{"compound": "m-hafnium dioxide", "system": "Nb_{Hf}-Si_{Hf} complex, charge -2, spin 1/2, about C1 symmetry, nucleus: O with 3 Hf at 2.07 to 2.15 Å, 6.22 Å from the atom with the most spin", "method": "PBEsol on HSE06 geometries", "remark": "may be spin-contaminated", "isotropic ¹⁷O hyperfine coupling a [MHz]": 23.8, "axial ¹⁷O hyperfine coupling b (A∥ = a + 2b) [MHz]": 3.33, "quadrupole coupling eQVzz/h of ¹⁷O [MHz]": 0.77, "net spin on the atom (in its Voronoi cell) [electrons]": -0.039}
{"compound": "diamond cubic elemental silicon", "system": "B_{Si}-S_{Si} complex, spin-polarized, total moment 0 μB at charge state +1 and 1 μB at charge state 0", "method": "DFT-r2SCAN", "remark": "such barriers missed their lab check, and real ones can be far lower", "Marcus capture barrier (electron capture at charge +1) [eV]": 0.39, "Marcus capture barrier (hole capture at charge 0) [eV]": 1.87}
{"compound": "magnesium monoxide (MgO)", "space_group": "Fm-3m", "system": "Ga_{Mg}-H_{i} complex, defect charge of -2", "method": "DFT-r2SCAN", "remark": "such values missed their lab check", "initial-state O 1s binding-energy shift from the perfect crystal (mean over 3 atoms 2.1 Å from the defect's centre) [eV]": -1.66, "initial-state O 1s binding-energy shift from the perfect crystal (one atom 2.9 Å from the defect's centre) [eV]": -1.31, "initial-state O 1s binding-energy shift from the perfect crystal (mean over 3 atoms 3.0 Å from the defect's centre) [eV]": -1.54}
{"compound": "(110)-oriented MgF2 surface", "system": "reaction Mg* + 2 F* + 2 Si(CH3)3(OCH3)(g) → Mg vacancy + Mg(OCH3)2(g) + 2 SiF(CH3)3(g) at a top Mg atom (originally bonded to 5 F), 1.58 nm² supercell", "method": "r2SCAN+rVV10", "remark": "this method missed its lab check on which materials etch", "overall reaction energy per atom removed [eV]": 6.46}